beta-Si3N4 (space group P63/m), +1.5% biaxial strain in the (11-20) plane | SCAN | electron effective mass: 0.49 m_0; vs observed: Si3N4 (amorphous): electron mass 0.5 m_e (film, approximate value)